Calculated properties

PBEsol+DMFT predicts that Fe2Ni7 (space group P-31m) has a largest lasting moment of a d shell in the paramagnet of 2.243 μB and a largest instantaneous moment of a d shell of 2.584 μB. HSE06 gives the (110) surface of chalcopyrite ZnGeN2 (9.6 Å thick) a surface energy of 1.88 J/m². HSE06+D3 gives monoclinic Te3SeO8 (space group Pm) (remark: doubtful: two programs disagree under rev-vdW-DF2) a lattice constant a of 4.328 Å and a mean distance from Se to its 3 nearest neighbours of 1.724 Å. HSE12 predicts that tetragonal MgPd4Zn3 (space group P4/mmm) has a density of states within about 0.4 eV of the Fermi level of 0.202 states/eV per atom, a shear modulus (Hill average) of 58.36 GPa, a Young's modulus (Hill average) of 152.7 GPa, an elastic constant C11 of 197.8 GPa, an elastic constant C12 of 96.80 GPa and an elastic constant C13 of 111.4 GPa. r2SCAN gives a neutral Si vacancy defect (VSi) in tetragonal WMn2Si (space group P4/mmm) (periodic cell with 32 atoms) (remark: doubtful: the moment doesn't fit the electron count, so bands are partly filled on this k-mesh) a net spin moment of the cell of 5.037 μB and a largest spin moment on one atom of 0.928 μB. PBEsol predicts that cubic Co2AlSi (space group Fm-3m) has an elastic constant C12 of 164.4 GPa, an elastic constant C44 of 136.3 GPa, a largest spin moment on one atom of 0.586 μB, a Poisson's ratio (Hill average) of 0.282, a longitudinal speed of sound in a polycrystal of 7.451 km/s and a transverse speed of sound in a polycrystal of 4.104 km/s. HSE06 gives a Sc substitutional on Ga (ScGa) (site 2 of 2) in monoclinic SrGa4O7 (space group C2/c) (1-in-8 replacement) a substitution energy of -3.58 eV. HSE12s gives the (001) surface of NaCuF3 (space group Pnma) (10.7 Å film) (remark: doubtful: the cells may differ in a second way, such as a distortion that only some of them made, so their differences needn't come from the stated change) a calculated band gap of 5.91 eV. HISS gives KPbP (space group P63mc) a calculated widest gap near the Fermi level of 1.148 eV and a calculated gap between filled and empty levels of 1.148 eV. Experimentally, SrO2 (tetragonal, I4/mmm) has a density of 4.7 g/cm³. HSE06 predicts that orthorhombic SrO2 (space group Immm) has a lattice constant a of 4.210 Å, a lattice constant b of 4.450 Å, a lattice constant c of 4.907 Å, a density of 4.321 g/cm³, a mean distance to the nearest neighbour of 1.841 Å and a mean distance from Sr to its 8 nearest neighbours of 2.569 Å. LDA predicts that the (010) surface of VMo3 (space group Immm) (10.9 Å film) (remark: doubtful: it includes the strain energy of another functional's geometry) has a surface energy of 3.38 J/m². r2SCAN gives Te substituting for S in a sheet of NbS2H (1 in 18) (remark: doubtful) an ionization energy of 6.81 eV.